{"formula": "interstitial C near the interface of SiO2 on the polar faces of 4H-SiC", "case": "0.6 Å into the amorphous SiO2 from interface 2, the C face, (000-1), of 4H-SiC against SiO2, bonded to 1 C + 2 O at charge +2, bonded to 1 C + 1 H + 1 O + 1 Si at charge -2, Fermi level at the VBM of 4H-SiC, against graphite", "xc": "r2SCAN", "remark": "one site in one model; not checked against measurements", "formation energy (charge +2) [eV]": 1.81}
{"formula": "NiSi", "sg": "Pnma, no. 62", "case": "(102)-oriented surface, outer planes as cut: Si/Si/Ni/Si at depths of 0.0/0.1/0.3/0.4 Å, axes: 5.2 × 3.4 × 5.6 Å", "expt.": "NiSi (Pnma): work function 4.84 eV (approximate value)", "xc": "optB88-vdW//rev-vdW-DF2", "remark": "not checked against measurements", "work function [eV]": 4.88}
{"formula": "surface reaction CoCl(ads) + H(ads) → Co(ads) + HCl(ads) on Co(0001)", "xc": "harmonic transition-state theory on optB88-vdW//rev-vdW-DF2", "remark": "the same calculation in rev-vdW-DF2 missed its lab check on barriers; probably too high; no saddle, and the path may rise further", "log10 of the forward rate constant in s⁻¹ (200 °C, per site at unit coverages)": -5.3, "log10 of the forward rate constant in s⁻¹ (300 °C, per site at unit coverages)": -1.7, "log10 of the forward rate constant in s⁻¹ (400 °C, per site at unit coverages)": 0.8, "log10 of the backward rate constant in s⁻¹ (300 °C, per site at unit coverages)": 11.6}
{"formula": "HI/PtSi(011), Si-terminated, axes b < a < c", "xc": "RPBE//rev-vdW-DF2", "remark": "the same calculation in rev-vdW-DF2 missed its lab check; some starts fell apart, so it may be short-lived", "adsorption energy (negative if bound) [eV]": 0.12}
{"formula": "β-Si3N4(0001) terminated with 6.0 NH2 and 6.0 NH per nm², at an adsorbed HF coverage of 2.7 per nm²", "case": "surface unit cell of 1.50 nm²", "xc": "r2SCAN+rVV10", "mean Bader charge before the modification (surface Si bonded to 1 F of the added atoms) [e]": 3.22, "mean Bader charge after the modification (surface Si bonded to 1 F of the added atoms) [e]": 3.26, "mean length of the intact back bonds to N before the modification (surface Si bonded to 1 F of the added atoms) [Å]": 1.723, "mean length of the intact back bonds to N after the modification (surface Si bonded to 1 F of the added atoms) [Å]": 1.706}
{"formula": "PH3 adsorbed on aminated monoclinic HfO2(001), with 3.8 bridging NH2 and 3.8 bridging OH per nm²", "case": "non-dissociative adsorption, θ = 0.95 nm⁻²", "xc": "HSE06-D3//r2SCAN+rVV10", "remark": "not checked against measurements; the surface is metastable, as it has a lower form", "adsorption energy (negative if bound) [eV]": -0.59}
{"formula": "hydroxylated wurtzite ZnO(0001) (5.6 bridging OH/nm²)", "case": "surface Zn atom (bonded to 3 O, and to F of the adsorbate; 1.5 Å below the adsorbate-free surface's top heavy atom) beside the adsorbed product of the step O-H* + WF6 → O-WF5* + HF, areal coverage of 0.92 per square nanometer", "xc": "r2SCAN+rVV10", "remark": "the slab has an unscreened polarization field; the product may have lower forms", "shortest bond length Zn-O [Å]": 1.91, "longest bond length Zn-O [Å]": 1.96, "bond length Zn-F (to the adsorbate) [Å]": 1.99}
{"formula": "amorphous indium-zinc oxide (1:2 In:Zn)", "case": "H atom (neighbours Zn at 1.66 Å (which has 4 O), Zn at 1.78 Å (3 O); nearest O at 2.28 and 2.42 Å) at interstitial H (charge 0; as H on metal; nearest metals Zn at 1.7 Å, Zn at 1.8 Å, In at 2.8 Å, Zn at 2.9 Å and Zn at 3.3 Å)", "xc": "LAK on r2SCAN geometries", "remark": "a learned potential made the glass; the structure isn't a minimum in HSE06; this form is never the stable one in HSE06", "net s spin on the atom (in its PAW sphere) [electrons]": 0.131}
{"formula": "bare Ru(0001)", "case": "bis(cyclopentadienyl)cobalt adsorbed, 1.01 nm² cell, gas at 10 Pa", "xc": "transition-state theory on r2SCAN+rVV10", "log10 of the equilibrium fractional coverage by the intact molecule, ignoring reactions (250 °C)": 0.0}
{"formula": "EI fragmentation Fe(C2H4)(CO)4 + e⁻ → [C2H4]⁺ + Fe(CO)4 + 2e⁻ (gas phase)", "xc": "r2SCAN-D4//ωB97X-D3(BJ)", "remark": "not checked against measurements; the double hybrid and the other functionals disagree; a ground state's spin is unsure", "thermochemical threshold energy at 0 K [eV]": 11.55}
{"formula": "gas-phase dissociative electron attachment e⁻ + LaCl3(NHMe2) → LaCl3⁻ + HNMe2", "xc": "PBE0-D3(BJ)//ωB97X-D3(BJ)", "remark": "not checked against measurements", "thermochemical threshold energy at 0 K [eV]": -0.03}
{"formula": "rhombohedral Sb2Te3", "case": "carbon substitutional on antimony (C_Sb), μ_i = μ_i(pure element) for every species", "xc": "r2SCAN+rVV10 with HSE06 band edges", "remark": "an unsure finite-size correction; not checked against measurements", "formation energy with Fermi level in mid gap [eV]": 4.26, "most stable charge with Fermi level in mid gap [e]": 0.00}
{"formula": "m-Hf0.5Zr0.5O2 (001) slab in vacuum (P21/c, 6 cation layers)", "case": "interleaved Hf and Zr planes, top and bottom surfaces each with 2 H2O adsorbed per 27 Å² cell", "xc": "LDA on r2SCAN+rVV10 geometries", "remark": "not checked against measurements", "energy relative to the bulk monoclinic (P21/c) phase and free H2O at 0 K [meV per cation]": -109.8, "energy of the crystal that it was cut from relative to the bulk monoclinic (P21/c) phase [meV per cation]": 0.3}
{"formula": "electron-impact dissociative attachment of AsH3 gas forming AsH2 and H⁻", "xc": "CCSD(T)//ωB97X-D3(BJ)", "remark": "not checked against measurements", "thermochemical threshold energy at 0 K [eV]": 2.39}
{"formula": "bare Cu(111) surface", "case": "C atom (bonded to 3 H and C) of intact adsorbed BuNH2, areal coverage of 1.14 per square nanometer", "xc": "RPBE ΔSCF on r2SCAN+rVV10 geometries", "remark": "not checked against measurements; the hole is probably overscreened in this small cell", "core-level C 1s binding-energy shift (relative to C bonded to 3 H and C in gaseous BuNH2, after adding the adsorbate-free surface's work function) [eV]": -0.90}
{"formula": "MgO", "sg": "Fm-3m", "case": "interstitial Pd", "xc": "r2SCAN", "Bader charge of the Pd atom (defect charge +3) [e]": 0.85, "Bader charge of the Pd atom (defect charge +2) [e]": 0.53, "Bader charge of the Pd atom (defect charge +1) [e]": 0.13, "Bader charge of the Pd atom (defect charge 0) [e]": -0.41}
{"formula": "amorphous La2O3", "case": "one H2O molecule, at one cell's lowest site, centred 2.51 Å from the nearest atom of the undisturbed glass, closest contact H to O 1.54 Å", "xc": "PBE0-D3(BJ) on r2SCAN+rVV10 geometries", "remark": "not checked against measurements; a learned potential made the glass; for the intact gas, which may also react with the glass", "solution energy (from the free gas, negative if bound) [eV]": -0.98}
{"formula": "the gas-phase dissociative ionization e⁻ + SeMe(iPr) → SeMe⁺ + iPr + 2 e⁻", "xc": "r2SCAN-D4//ωB97X-D3(BJ)", "remark": "not checked against measurements", "thermochemical threshold energy at 0 K [eV]": 11.09}
{"formula": "GaAs (F-43m) with Be on 3.12% of the Ga sites (6.9×10²⁰ cm⁻³)", "case": "periodic array of neutral dopants, at the undoped r2SCAN lattice, no spin-orbit coupling", "xc": "r2SCAN", "remark": "not checked against measurements", "Fermi level below the valence band edge [eV]": 0.221, "Fermi level below the conduction band edge [eV]": 1.178}
{"formula": "MoC", "sg": "P-6m2", "case": "neutral C vacancy", "xc": "PBEsol on r2SCAN geometries", "remark": "not checked against measurements", "formation energy (against diamond) [eV]": 2.12}
{"formula": "amorphous mixed oxide of indium, gallium and zinc in the atomic proportions 2:2:1", "case": "In atom (bonded to 6 O at 2.07 to 2.49 Å), pristine structure from quench run 8", "xc": "r2SCAN with semicore states", "remark": "such values missed their lab check, which had only other elements; a learned potential made the glass", "quadrupole coupling C_Q of ¹¹⁵In [MHz]": -306}
{"formula": "CuAu-ordered Ga0.5Al0.5As", "sg": "P-4m2, no. 115", "case": "interstitial magnesium atom (Mg_i), ordered phase of the alloy", "xc": "DD-RSH-CAM", "remark": "a further charge may be stable; a lower state may be missing; this method missed its lab check", "highest stable charge [e]": 2}
{"formula": "Os", "sg": "P6_3/mmc, no. 194", "case": "freestanding [2-1-10]-oriented nanowire, 0.63 nm in diameter,, periodic cell containing 6 atoms", "xc": "r2SCAN", "remark": "not checked against measurements", "excess energy over the bulk crystal (0 K) [eV/atom]": 2.133, "excess energy per nominal surface area (0 K) [J/m²]": 3.81}
{"formula": "formation of the RuOF⁺/O⁻ ion pair in electron collisions with free RuO2F molecules", "xc": "CCSD(T)//ωB97X-D3(BJ)", "remark": "not checked against measurements; some of this molecule's thresholds have a large triples correction", "thermochemical threshold energy at 0 K [eV]": 12.55}
{"formula": "amorphous In-Ga-Zn oxide (In:Ga:Zn = 10:1:1)", "case": "O atom (bonded to 3 In and 1 Ga at 2.00 to 2.30 Å), defect-free, quenched sample 3", "xc": "r2SCAN", "remark": "such values missed their lab check; a learned potential made the glass; the sign means little, as η is near 1", "quadrupole coupling C_Q of ¹⁷O [MHz]": 0.89, "field-gradient asymmetry η": 0.97}
{"formula": "gaseous NiCl2(PH3)", "case": "name: dichloro(phosphine)nickel", "xc": "ωB97M-V without VV10//ωB97X-D3(BJ)", "remark": "not checked against measurements", "mean static electronic polarizability [Å³]": 12.5}
{"formula": "the reaction ScCl* → Sc* + Cl* on Al/Sc-terminated Al3Sc(111) precovered with 12.1 N per nm²", "case": "1.16 nm² cell", "xc": "r2SCAN+rVV10//rev-vdW-DF2", "remark": "the same calculation in rev-vdW-DF2 missed its lab check on clean surfaces' barriers; the surface itself rearranges; the layer rearranges into a higher form than its reference, and a lower one may exist; the layer rearranges into a lower form than its reference; the layer has a lower arrangement that the search missed; the barrier may be too high, as the path starts above the reactants' lowest state; may include a further rebuilding of the surface", "reverse activation barrier from the separately adsorbed products [eV]": 0.79}
{"formula": "Al2CNb3", "sg": "P4_132, no. 213", "case": "cell and coordinates from the r²SCAN meta-GGA", "xc": "PBEsol", "ballistic conductance per area (across the (001) plane) [×10¹⁵ S/m²]": 0.210, "ballistic conductance per area (across the (110) plane) [×10¹⁵ S/m²]": 0.202, "ballistic conductance per area (across the (111) plane) [×10¹⁵ S/m²]": 0.203}
{"formula": "OH-terminated wz-CoO(0001), 5.7 bridge-bonded OH per nm², a model for cobalt's native oxide", "case": "reaction HfCl4 → HfCl3* + Cl* at a full inhibitor layer of acetylacetone (enol) (bound by Hacac + OH* → C5H7O2* + H2O; 2.8 per nm²), 1.40 nm² surface unit cell", "xc": "HSE06-D3(BJ)//r2SCAN+rVV10", "remark": "not checked against measurements; other bonds change too", "reaction energy (from the separated reactants to the adsorbed products) [eV]": -2.78}
{"formula": "amorphous SiO2 with 4.1 OH per nm²", "case": "reaction O-H* + MoCl5 → O-MoCl4* + HCl at a full inhibitor layer of pinacolborane (bound by HBpin + H* → BC6H12O2* + H2; 2.8 per nm²), less one molecule per cell,, 1.45 nm² cell, gas at 10 Pa", "xc": "transition-state theory on HSE06-D3(BJ)//r2SCAN+rVV10", "remark": "not checked against measurements; one patch of a glass that a learned potential made; the slab has a lower form; with estimated vibrations", "log10 of the net rate per site in s⁻¹, ignoring competing reactions (250 °C)": -3.2, "log10 of the net rate per site in s⁻¹, ignoring competing reactions (400 °C)": -2.6, "log10 of the net rate per site in s⁻¹, ignoring competing reactions (550 °C)": -2.3}
{"formula": "GaInO4Zn", "sg": "P2/m, no. 10", "case": "defect pair of an aluminum substitutional on zinc and a magnesium substitutional on zinc (Al_Zn–Mg_Zn), +1 charge state, Ga and Zn arranged in ordered rows", "xc": "r2SCAN", "remark": "such values missed their lab check, which had only other elements", "initial-state Ga 2p binding-energy shift from the perfect crystal (one atom 2.8 Å from the defect's centre, the lower in value of 2 sorts there) [eV]": 0.39, "initial-state Ga 2p binding-energy shift from the perfect crystal (one atom 2.8 Å from the defect's centre, the higher in value of 2 sorts there) [eV]": 0.57, "initial-state Zn 2p binding-energy shift from the perfect crystal (one atom 3.6 Å from the defect's centre, the lower in value of 2 sorts there) [eV]": 0.37, "initial-state Zn 2p binding-energy shift from the perfect crystal (one atom 3.6 Å from the defect's centre, the higher in value of 2 sorts there) [eV]": 0.48, "initial-state Ga 2p binding-energy shift from the perfect crystal (one atom 4.3 Å from the defect's centre, the 3rd highest in value of 3 sorts there) [eV]": 0.30, "initial-state Ga 2p binding-energy shift from the perfect crystal (one atom 4.3 Å from the defect's centre, the 2nd highest in value of 3 sorts there) [eV]": 0.37}
{"formula": "polar orthorhombic (Pca21) HfO2 with C on 3.12% of the cation sites", "case": "stress-free, one quasi-random Hf31CO64 cell", "xc": "r2SCAN+rVV10", "remark": "not checked against measurements", "lattice constant a [Å]": 5.230, "lattice constant b [Å]": 5.023, "lattice constant c [Å]": 5.046}